DFT results

compound & symmetry & functional & remark & magnetization M [μB per atom] \\
\hline
BeAlH5 & P2_1 & r²SCAN & - & 0.00 \\
Mo5Ge3 & I4/mcm & PBEsol & - & 0.00 \\
CaNbN2 & I41/amd & r²SCAN & - & 0.00 \\
BaSn3O4 & P-62c & HSE06 & - & 0.00 \\
Ag2HgSnTeSe3 & P1 & HSE06+D3 & - & 0.00 \\
HfZr2Rh3 & Cmcm & r²SCAN+rVV10 & - & 0.00 \\
Sc2Co5GaB2 & P4/mbm & PBEsol & - & 0.00 \\
HgF2 & Fm-3m & r²SCAN & - & 0.00 \\
Zn7Be8IrS16 & P1 & r²SCAN & the magnetic order is undecided & 0.09 \\
NiTeO4 & P21/c & r²SCAN & - & 0.00 \\
YVB4 & Pbam & r²SCAN & - & 0.00 \\
C2H4N4 & Cc & r²SCAN & - & 0.00 \\
Ca3PtSb2 & Pnma & r²SCAN+rVV10 & - & 0.00 \\
LiNdGeO4 & Pbcn & HSE06 & 4f moments left out & 0.00 \\
NdBiO2Cl2 & P4mm & r²SCAN+rVV10 & 4f moments left out & 0.00 \\
LiCoMnO4 & Imma & r²SCAN & - & 0.00 \\
Ag3Cu3P2S8 & P1 & HSE06 & - & 0.00 \\
PbW17Se36 & P-6m2 & r²SCAN+rVV10 & the magnetic order is undecided & 0.04 \\
SmTl2 & Cmmm & r²SCAN & 4f moments left out & 0.00 \\
Hf5TaC4 & C2/m & LDA & - & 0.00 \\
YInSe3 & R3m & r²SCAN & - & 0.00 \\
Sc4CS2 & R-3m & r²SCAN+rVV10 & - & 0.20 \\
CuAu2AsSe4 & I-4 & r²SCAN+rVV10 & - & 0.00 \\
ZnNiO2 & R-3m & HSE06 & - & 0.00 \\